First-principles data

| compound | symmetry | functional | formation energy from the elements [eV/atom] | expt. |
|---|---|---|---|---|
| lutetium tin telluride (Lu$_2$SnTe$_4$) | C2/c | r2SCAN+rVV10 | -1.16 | - |
| strontium iron selenide (Sr$_4$FeSe$_5$) | C2/m | r²SCAN | -1.89 | - |
| CsAcSnO4 | I4mm | r2SCANh | -2.36 | - |
| Ca2BC2 | I4/mmm | r²SCAN | -0.15 | - |
| yttrium iron carbide (YFeC) | P4/nmm | PBE | -0.24 | - |
| AlOCl (aluminum oxychloride) | Pca2$_1$ | r2SCAN+rVV10 | -2.66 | AlOCl (orthorhombic): formation enthalpy = -793.3 kJ/mol (298 K) |
| Mn5FeAl2 | P-4m2 | r2SCAN+rVV10 | -0.17 | - |
| cesium manganese iron antimonide (Cs$_2$Mn$_3$FeSb$_4$) | Cmme | r²SCAN | -0.36 | - |
| rubidium thallium tantalum sulfide (RbTl$_2$TaS$_4$) | Ama2 | r²SCAN | -1.04 | - |
| Fe$_2$O$_4$H | C2/m | r2SCAN+rVV10 | -1.42 | - |
| Hf$_2$SrO$_4$F$_2$ | P2$_1$/c | r2SCAN+rVV10 | -3.94 | - |
| magnesium manganese cobalt hydride (Mg$_3$Mn$_2$Co$_2$H$_{12}$) | Pm | r²SCAN | -0.07 | - |